DFT results

Calculations on the t-ZrO2(001)/tetragonal WSi2(001) interface with r2SCAN+rVV10 (remark: this method missed its lab check) yield an out-of-plane static permittivity of the film's bulk crystal of 18.1 and an ion-clamped dielectric constant of the film's bulk crystal perpendicular to the film plane of 4.73.

Calculations on the hexagonal BN(0001)/cubic TaN(100) interface, which rearranged with r2SCAN+rVV10 (remark: this method missed its lab check) yield an out-of-plane static permittivity of the film's bulk crystal of 3.34 and an ion-clamped dielectric constant of the film's bulk crystal perpendicular to the film plane of 2.77.

Calculations on the orthorhombic SrZrO3(001)/body-centered cubic Ta(110) interface with r2SCAN+rVV10 (remark: this method missed its lab check) yield an out-of-plane static permittivity of the film's bulk crystal of 31.2 and an ion-clamped dielectric constant of the film's bulk crystal perpendicular to the film plane of 4.29.

Calculations on the HfO2(011) [Pbca]/WSe2 monolayer interface with r2SCAN+rVV10 (remark: this method missed its lab check) yield an out-of-plane static permittivity of the film's bulk crystal of 19.6 and an ion-clamped dielectric constant of the film's bulk crystal perpendicular to the film plane of 4.79.